compound  symmetry  theory  result  observed
LiBiS2  R-3m  evGW@r²SCAN  theoretical smallest direct gap 2.235 eV  -
CdSn2As2  R-3m  PBEsol  formation energy -0.07 eV/atom  -
CaAl2SiGeO8  P3  LDA  mean electronic relative permittivity 2.768; long-wavelength refractive index (mean over directions) 1.664; birefringence (extraordinary less ordinary index) 0.001  CaAl2SiGeO8 (phase not stated): refractive index = 1.615 (at 589 nm, greatest principal value)
Mo3Cr  Immm  MACE-MPA-0 (machine-learned potential)  shear modulus (Hill average) 107.0 GPa; Young's modulus (Hill average) 284.8 GPa; Poisson's ratio (Hill average) 0.331; longitudinal speed of sound in a polycrystal 6.673 km/s; transverse speed of sound in a polycrystal 3.352 km/s; elastic Debye temperature 455.7 K  -